CsCdP in Cmcm / r²SCAN+rVV10 / magnetic moment 0.00 μB per atom
BiOF in P2₁3 / DFT (r2SCAN) / formation energy -1.86 eV per atom
MgPt2In4 in P4/mmm / DFT (PBE) / formation energy -0.37 eV per atom
ThZnPN in P4/nmm / hybrid DFT (HSE06) / calculated least direct gap 1.10 eV
AsI₃ in R-3 / HSE06+D3 / formation energy -0.18 eV per atom; vs experiment: formation enthalpy -13.6 kcal/mol, or -0.147 eV/atom (298 K)
CsScIn₄Te₈ in C2/m / r²SCAN+rVV10 / formation energy -0.72 eV per atom
Sr₂CoTaO₆ in Fm-3m / r²SCAN+U / shear modulus 121 GPa / Young's modulus 300 GPa
Hg₂GeS₄ in I-4, temperature: 300 / Boltzmann equation in PET-MAD, on a structure that the potential relaxed and DFT didn't / mean lattice thermal conductivity at 300 K by the Boltzmann equation in a learned potential 0.88 W/(m K) / lattice thermal conductivity in its best direction at 300 K by the Boltzmann equation in a learned potential 0.99 W/(m K) / lattice thermal conductivity in its worst direction at 300 K by the Boltzmann equation in a learned potential 0.66 W/(m K) / ratio of the best direction's lattice thermal conductivity to the worst's at 300 K by the Boltzmann equation in a learned potential 1.49 / mean lattice thermal conductivity with one isotope of each element at 300 K by the Boltzmann equation in a learned potential 0.89 W/(m K) / mean width of the phonons, as a share of their frequency, at 300 K by the Boltzmann equation in a learned potential 4.3 %
RbAgO2 in Cmcm / r²SCAN+rVV10 / formation energy -0.78 eV per atom
MgHg₂Se₂S in Cmc2₁ / DFT (PBE) / volume 28.0 Å³ per atom
PbZnTe₂ in P3m1 / r²SCAN with spin-orbit coupling / spin splitting at the conduction edge in r2SCAN 497 meV / share of the valence edge's spins on one axis in r2SCAN 50 % / spin splitting at the valence edge in r2SCAN 226 meV / linear coefficient of the valence edge's spin splitting in r2SCAN 2.02 eV Å / valley splitting of the valence edge in r2SCAN 0.000 meV
RhIrAl2 in Fm-3m / PBEsol, harmonic / lowest optical phonon at Γ (negative if imaginary) by PBEsol 183 cm⁻¹ / highest phonon at Γ without the LO shift by PBEsol 342 cm⁻¹ / lowest phonon among the waves that double the cell (negative if imaginary) by PBEsol 116 cm⁻¹ / most imaginary phonon (negative, or 0 if there is none) by PBEsol 0 cm⁻¹ / top of the phonon spectrum by PBEsol 416 cm⁻¹ / mean phonon frequency by PBEsol 232 cm⁻¹